Computed values

Compound & Space group & Case & Functional & Remark & Result \\
\hline
Rh4Pt5Zn & P4/mmm & (101) surface, 5.4 Å film & r2SCAN meta-GGA & - & DOS near EF (about ±0.2 eV) 1.536 states/eV per atom \\
La6AuAg2 & P-3m1 & (10-10) surface, 9.4 Å film & MS1 & - & DOS near EF (about ±0.2 eV) 1.254 states/eV per atom \\
Hf2N4NbZr & I-4m2 & (100) surface, thickness t = 9.0 Å & DFT (PBEsol) & - & DOS near EF (about ±0.2 eV) 0.409 states/eV per atom \\
YSc2ZrSb2 & I4mm & (100) surface, 8.3 Å film & DFT-LDA & - & DOS near EF (about ±0.2 eV) 1.287 states/eV per atom \\
Nb4RhTa3 & - & slab cut parallel to the (110) plane, approx. thickness 9 Å, V instead of the outermost Nb & HSE06 hybrid DFT & - & DOS near EF (about ±0.2 eV) 0.608 states/eV per atom; DOS spin polarization near EF -1.36 %; largest on-site spin moment 2.350 μB \\
TiMoAl2 & Imm2 & (010) surface, 12.6 Å film & r2SCAN+SOC & - & DOS near EF (about ±0.2 eV) 0.650 states/eV per atom \\
AlTi4 & Imma & (100) surface, thickness t = 8.8 Å & r2SCAN+D3(BJ) & - & DOS near EF (about ±0.2 eV) 1.524 states/eV per atom \\
Ag4Al7 & C2/m & (100) surface, thickness t = 9.1 Å & HSE12s & - & DOS near EF (about ±0.2 eV) 0.392 states/eV per atom \\
Ga5MoSc2 & I4mm & - & vdW-DF-C09 & - & DOS near EF (about ±0.2 eV) 0.442 states/eV per atom \\
Au2GaLa2 & P4/mbm & (100) surface, thickness t = 11.8 Å & HSE06 hybrid DFT & - & DOS near EF (about ±0.2 eV) 0.645 states/eV per atom \\
Zn3Zr2 & Fdd2 & - & r2SCAN meta-GGA & - & DOS near EF (about ±0.2 eV) 0.871 states/eV per atom \\
Cu2MoNi & P4mm & (110) surface, thickness t = 5.5 Å & DFT-LDA & doubtful & DOS near EF (about ±0.2 eV) 0.993 states/eV per atom \\
CaLa2O2 & - & (101) film, about 12 Å thick (on the ordered crystal's own axes) & DFT (PBEsol) & - & DOS near EF (about ±0.2 eV) 0.992 states/eV per atom \\
Ir4MgSc5 & P4/mmm & (110) surface, thickness t = 8.9 Å & optB88-vdW & - & DOS near EF (about ±0.2 eV) 0.732 states/eV per atom \\
BiTi & P4/nmm & - & SCAN+rVV10 & - & DOS near EF (about ±0.2 eV) 0.752 states/eV per atom; Fermi-surface average of vF 4.270 10⁵ m/s \\
In2Pd3Sb & Cmcm & (110) surface, thickness t = 12.2 Å & r2SCAN+SOC & - & DOS near EF (about ±0.2 eV) 0.438 states/eV per atom \\
Ni4PdPt3 & P4mm & (110) surface, thickness t = 9.5 Å & r2SCAN meta-GGA & - & DOS near EF (about ±0.2 eV) 0.904 states/eV per atom; DOS spin polarization near EF -60.10 %; largest on-site spin moment 1.157 μB \\
GaSn2Zr5 & I4/mcm & (101) surface, thickness t = 12.2 Å & BEEF-vdW & - & DOS near EF (about ±0.2 eV) 1.032 states/eV per atom \\
Mn3MoTi2 & - & slab cut parallel to the (110) plane, approx. thickness 8 Å, Co instead of the outermost Mn & DFT (PBEsol) & - & DOS near EF (about ±0.2 eV) 0.753 states/eV per atom \\
YCuSi & P-6m2 & (11-20) surface, 16.3 Å film & TM & - & DOS near EF (about ±0.2 eV) 0.570 states/eV per atom \\
Bi3SbTe2 & C2/c & (010) surface, 20.9 Å film & DFT (PBEsol) & - & DOS near EF (about ±0.2 eV) 0.539 states/eV per atom \\
BiSc2Se & R3m & (11-20) surface, thickness t = 3.9 Å & r2SCAN meta-GGA & - & DOS near EF (about ±0.2 eV) 0.782 states/eV per atom \\
Pt3AuZn4 & P4/mmm & (110) surface, 4.0 Å film & HISS & - & DOS near EF (about ±0.2 eV) 0.289 states/eV per atom \\
Au2Pt7 & P-31m & (0001) surface, thickness t = 13.7 Å & DFT (PBEsol) & - & DOS near EF (about ±0.2 eV) 1.512 states/eV per atom \\
tellurium & Pm-3m & (110) surface, thickness t = 8.9 Å & DFT-LDA & - & DOS near EF (about ±0.2 eV) 0.712 states/eV per atom \\
Y3CBi & P63/mmc & (10-10) surface, 11.7 Å film & DFT-LDA & - & DOS near EF (about ±0.2 eV) 0.976 states/eV per atom \\
AlCuNiZr & P-6m2 & (11-20) surface, thickness t = 8.3 Å & r2SCAN meta-GGA & - & DOS near EF (about ±0.2 eV) 0.761 states/eV per atom \\
CoNiRu & C2/m & (100) surface, thickness t = 5.2 Å & DFT (PBEsol) & - & DOS near EF (about ±0.2 eV) 1.599 states/eV per atom; DOS spin polarization near EF 8.18 %; largest on-site spin moment 1.128 μB \\
NaCrF6 & Fm-3m & - & PBEsol+SOC & - & DOS near EF (about ±0.2 eV) 0.959 states/eV per atom; largest on-site spin moment 0.967 μB; magnitude of the largest atomic orbital magnetic moment 0.115 μB \\
InPd2Sb & P2_1/c & (001) surface, thickness t = 15.4 Å & N12 & - & DOS near EF (about ±0.2 eV) 0.385 states/eV per atom \\
CrNTa & P31m & - & r2SCAN meta-GGA & - & DOS near EF (about ±0.2 eV) 0.628 states/eV per atom \\
Al3MoRu4 & I4/mmm & - & HISS & - & DOS near EF (about ±0.2 eV) 0.225 states/eV per atom \\